Calculations on YAlN2 (P3m1) with WC yield a direction-averaged hole mass mh (harmonic mean) of 1.881 m_0. With r2SCAN, we obtain for ordered Hf₀.₂₅Zr₀.₅Ti₀.₂₅O₂ (C222, #21) (ε_[100] = -1%, uniaxial) (remark: doubtful) a direction-averaged hole mass mh (harmonic mean) of 2.986 m_0. With rev-vdW-DF2, we obtain for tin monoxide (Cmc2₁, #36) a direction-averaged hole mass mh (harmonic mean) of 0.878 m_0. Calculations on Ba2ZrSnO6 (P4/mmm) (-0.5% uniaxial strain along [100]) with rSCAN yield a direction-averaged hole mass mh (harmonic mean) of 1.409 m_0, an E(ε) − E(0) of 0.364 meV/atom and a uniaxial stress σ (positive in tension) of -1.387 GPa. Calculations on ordered Sc₀.₈In₀.₂N (C2/m, #12) with WC yield a direction-averaged hole mass mh (harmonic mean) of 0.490 m_0. Calculations on lithium nickel hydride (Li₂NiH₄) (I4/mmm, #139) (in the unit cell of Li₂PdH₄) with PBE yield a direction-averaged hole mass mh (harmonic mean) of 2.806 m_0, an isotropic shear modulus μ (Hill approximation) of 10.99 GPa, a VRH Young's modulus of 27.14 GPa, an elastic stiffness coefficient c11 of 58.83 GPa and an elastic stiffness coefficient c12 of 2.08 GPa. Calculations on magnesium cobalt oxide (MgCoO₂) (Pmn2₁, #31) with r2SCAN+rVV10 (remark: not the ground state) yield a direction-averaged hole mass mh (harmonic mean) of 3.442 m_0 and a highest spin moment of any atom of 2.415 Bohr magnetons. Calculations on Sc₂O₂Te (I4/mmm, #139) with r2SCAN yield a direction-averaged hole mass mh (harmonic mean) of 0.381 m_0. Calculations on barium magnesium titanium oxide (BaMgTi₂O₆) (Pmm2, #25) with PBE (remark: doubtful) yield a direction-averaged hole mass mh (harmonic mean) of 1.600 m_0. Calculations on ordered Hf₀.₅Zr₀.₅O₂ (C2/m, #12) with PBE (remark: doubtful) yield a direction-averaged hole mass mh (harmonic mean) of 0.717 m_0. With WC, we obtain for cubic perovskite lead titanate a direction-averaged hole mass mh (harmonic mean) of 0.423 m_0. Calculations on Hf2ZrTiO8 (C222) (+3% biaxial strain in the (001) plane) with PBEsol (remark: doubtful) yield a direction-averaged hole mass mh (harmonic mean) of 1.832 m_0. Calculations on copper thiophosphate (Pmn2₁, #31) with r2SCAN (remark: doubtful) yield a direction-averaged hole mass mh (harmonic mean) of 0.745 m_0. With LDA, we obtain for calcium titanate (Pm-3m, #221) (in the unit cell of CaZrO₃) (remark: doubtful) a direction-averaged hole mass mh (harmonic mean) of 1.307 m_0. Calculations on half-Heusler HfPtGe (F-43m) with GLLB-SC yield a direction-averaged hole mass mh (harmonic mean) of 0.321 m_0. Calculations on ordered In₀.₂Ga₀.₄Al₀.₄N (R3m, #160) (ε_biax = -2.4% in the (11-20) plane, all other strains zero) with PBEsol yield a direction-averaged hole mass mh (harmonic mean) of 0.677 m_0, an E(ε) − E(0) of 20.10 meV/atom and a mean in-plane stress σ∥ (positive = tensile) of -11.71 GPa. With r2SCAN, we obtain for Ba4GaTaO8 (C2/m) a direction-averaged hole mass mh (harmonic mean) of 3.528 m_0. Calculations on scandium gallium aluminum antimonide (ScGaAl₂Sb₄) (Cm, #8) with PBEsol (remark: doubtful) yield a direction-averaged hole mass mh (harmonic mean) of 0.377 m_0. Calculations on Al₃P₂As (Imm2, #44) with PBEsol yield a direction-averaged hole mass mh (harmonic mean) of 0.308 m_0, an isotropic shear modulus μ (Hill approximation) of 43.61 GPa, a VRH Young's modulus of 111.1 GPa, a ν (Hill average) of 0.274 and an estimated Vickers hardness (empirical correlation) of 6.585 GPa. With PBE, we obtain for sapphire (alumina) (-3.6% equibiaxial strain in (0001)) a direction-averaged hole mass mh (harmonic mean) of 1.169 m_0, an E(ε) − E(0) of 42.57 meV/atom and a mean in-plane stress σ∥ (positive = tensile) of -22.43 GPa. With PW91, we obtain for LaZnPO (P4/nmm, #129) (+1% equibiaxial strain in (100)) a direction-averaged hole mass mh (harmonic mean) of 0.416 m_0, an E(ε) − E(0) of 1.787 meV/atom and a mean in-plane stress σ∥ (positive = tensile) of 1.569 GPa. Calculations on a sheet of PdTe2 with r2SCAN (remark: doubtful) yield a direction-averaged hole mass mh (harmonic mean) of 1.051 m_0. With PBEsol, we obtain for ordered Ga₁.₅Al₀.₅BN₃ (Cm, #8) (at 12 GPa) a direction-averaged hole mass mh (harmonic mean) of 0.718 m_0. Calculations on GaY2BN4 (Pm) with PBEsol (remark: doubtful) yield a direction-averaged hole mass mh (harmonic mean) of 0.681 m_0. Calculations on O3-NaScO2 (R-3m) with mBJ (remark: doubtful) yield a direction-averaged hole mass mh (harmonic mean) of 1.367 m_0. With PBE, we obtain for ordered Rb₀.₅K₀.₅NbO₃ (P4/mmm, #123) (ε_[001] = -1.6%, uniaxial) (remark: doubtful) a direction-averaged hole mass mh (harmonic mean) of 1.509 m_0. Calculations on ordered Na₀.₅Li₀.₅TaO₃ (Pmm2, #25) with PBE (remark: doubtful) yield a direction-averaged hole mass mh (harmonic mean) of 1.742 m_0. Calculations on Cd₅MgS₃Se₃ (P3m1, #156) with PBE+rVV10L yield a direction-averaged hole mass mh (harmonic mean) of 0.314 m_0. With PBE, we obtain for indium metaphosphate (Cc, #9) (ε_biax = +1.6% in the (001) plane, all other strains zero) (remark: doubtful) a direction-averaged hole mass mh (harmonic mean) of 7.071 m_0. With revTPSS, we obtain for ordered Mg₀.₆₂₅Zn₀.₃₇₅S₀.₅Se₀.₅ (Cm, #8) a direction-averaged hole mass mh (harmonic mean) of 0.549 m_0. With PBEsol, we obtain for InScN2 (P4/mmm) (remark: doubtful) a direction-averaged hole mass mh (harmonic mean) of 0.516 m_0. With r2SCAN, we obtain for ordered Mg₀.₇₅Cd₀.₂₅Ge₀.₅Si₀.₅N₂ (P1, #1) a direction-averaged hole mass mh (harmonic mean) of 1.172 m_0.